{"compound": "amorphous InGaZnO₄ with a low mass density of 5.24 g cm⁻³", "system": "In atom (neighbours O at 2.08, 2.10, 2.12, 2.13 and 2.14 Å; nearest metal In at 3.23 Å; 4.66 Å from the defect) at an O vacancy (charge +1; the missing O was bonded to 2 In, 1 Ga and 1 Zn; nearest metals Ga at 1.8 Å, Zn at 2.3 Å, In at 2.4 Å, In at 3.1 Å and Ga at 3.7 Å)", "method": "r2SCAN", "remark": "not checked against measurements; a learned potential made the glass; this method's Ga and In couplings were 30 to 70% too small in two measured radicals; the isotropic part lacks core polarization; this form is never the stable one in HSE06", "Fermi contact term for ¹¹⁵In [MHz]": 154, "¹¹⁵In hyperfine coupling tensor principal component (smallest in magnitude) [MHz]": 151, "principal ¹¹⁵In hyperfine coupling constant of intermediate magnitude [MHz]": 152, "largest-magnitude principal value of the ¹¹⁵In hyperfine tensor [MHz]": 160}